{"formula": "barium gold zinc germanide BaAuZn2Ge", "sg": "I4mm", "case": "neutral Zn vacancy (V_{Zn}), vs. pure elements, 25 atoms/cell", "xc": "HSE", "remark": "doubtful: it includes the strain energy of another functional's geometry", "E_form [eV]": 0.87}
{"formula": "zirconium cobalt silicide Zr3CoSi3", "sg": "C2/m", "case": "neutral Zr vacancy (V_{Zr}) (10-fold site), vs. pure elements, 42 atoms/cell", "xc": "r2SCAN+SOC", "remark": "doubtful: it includes the strain energy of another functional's geometry", "E_form [eV]": 3.80}
{"formula": "MgPd4Zn2Ga intermetallic", "sg": "P4/mmm", "case": "neutral Ga vacancy (V_{Ga}), vs. pure elements, 32 atoms/cell", "xc": "r²SCAN", "E_form [eV]": 1.47}
{"formula": "titanium molybdenum silicide Ti3Mo2Si3", "sg": "Amm2", "case": "neutral Ti vacancy (V_{Ti}) (8-fold site), vs. pure elements, 32 atoms/cell", "xc": "DFT-LDA", "remark": "doubtful: it includes the strain energy of another functional's geometry", "E_form [eV]": 2.98}
{"formula": "zirconium nickel silicide Zr3Ni4Si2", "sg": "P31m", "case": "neutral Ni vacancy (V_{Ni}) (12-fold site), vs. pure elements, 27 atoms/cell", "xc": "MACE-MPA-0 (machine-learned potential)", "E_form [eV]": 2.17}
{"formula": "TiPd3Zn2 intermetallic", "sg": "P4/mmm", "case": "neutral Ti on the Zn site (Ti_{Zn}), vs. pure elements, 24 atoms/cell", "xc": "r2SCAN+rVV10", "remark": "doubtful: it includes the strain energy of another functional's geometry", "E_form [eV]": 0.11}
{"formula": "SrMg2Ti2O7", "sg": "Imm2", "case": "neutral Sr interstitial, 24-atom cell, from the pure elements", "xc": "vdW-DF2", "remark": "doubtful: it includes the strain energy of another functional's geometry", "E_form [eV]": 5.47}
{"formula": "ScAcTeO6", "sg": "P312", "case": "neutral Li interstitial (Li_{i}), vs. pure elements, 27 atoms/cell", "xc": "HSE", "remark": "doubtful: it includes the strain energy of another functional's geometry", "E_form [eV]": -0.14}